Computed values

1. Ir(111) coating on In2O3(01−12) (corundum structure): r2SCAN+rVV10 with HSE06 band edges n-type Schottky barrier 0.15 eV
2. R-3m SrSn2As2(0001) on P21 Te2O5(001): r2SCAN+rVV10 shortest distance across the interface 2.12 Å, interfacial dipole shift -1.54 eV
3. ZrSSe on SiH: HSE06 with r2SCAN's spin-orbit shift (remark: unreliable, as it has next to no gap) calculated bandgap of SiH 2.907 eV, calculated bandgap of ZrSSe 1.376 eV
4. a-SiO1.45N0.36/ML MoS2 heterojunction: dielectric-dependent PBE0 (remark: a learned potential made the glass; this method failed its lab check) calculated dielectric film band gap (Eg) 7.396 eV
5. InAs(001)/Y3Si5 interface: r2SCAN with HSE06 band edges (remark: this method failed a lab check: a barrier's change between two contacts on one III–V crystal; this method failed a lab check: a barrier's change between two nitrides or other such compounds on Si or Ge) n-type Schottky barrier -0.56 eV, p-type Schottky barrier 0.81 eV
6. Nb in the Ru matrix: r2SCAN meta-GGA concentration coefficient of the stacking fault energy (SFE) -14.332 mJ/m² per at.%, solute-free stacking fault energy 702.062 mJ/m², volume change per dissolved impurity atom 4.008 Å³
7. AlAs/In0.25Ga0.75As0.6875P0.3125 heterojunction, coherently strained to (110)-oriented GaAs: HSE06+SOC conduction band discontinuity ΔEc (positive if higher in In0.25Ga0.75As0.6875P0.3125) -0.139 eV, valence band discontinuity ΔEv (positive if higher in AlAs) -0.507 eV, calculated bandgap of AlAs 1.969 eV, calculated bandgap of In0.25Ga0.75As0.6875P0.3125 1.323 eV
8. vertical WS2/HfS3 heterostructure of monolayers: HSE06 with r2SCAN's spin-orbit shift calculated bandgap of HfS3 1.937 eV, calculated bandgap of WS2 2.044 eV
9. cubic AlAs(110) covered by orthorhombic Ge2ON2(110): r2SCAN+rVV10 ideal work of separation 1.25 J m-2, shortest distance across the interface 1.73 Å, interfacial dipole shift 0.21 eV
10. orthorhombic LaInO3(100) covered by AlB2-type ThNi2(10-10): r2SCAN+rVV10 shortest distance across the interface 1.89 Å, interfacial dipole shift 0.27 eV
11. AlAs1−xPx (x = 0.9375)/AlxGa1−xP (x = 0.25) heterojunction, coherently strained to (110)-oriented AlP: HSE06+SOC conduction band discontinuity ΔEc (positive if higher in Al0.25Ga0.75P) 0.447 eV, valence band discontinuity ΔEv (positive if higher in AlAs0.0625P0.9375) -0.403 eV, calculated bandgap of AlAs0.0625P0.9375 2.183 eV, calculated bandgap of Al0.25Ga0.75P 2.227 eV
12. chalcopyrite ZnSnSb2(110) covered by γ-AgI(110): r2SCAN+rVV10 work of separation W_sep 0.69 J m-2, minimum film–substrate interatomic distance 2.64 Å, potential step due to the interface dipole 0.40 eV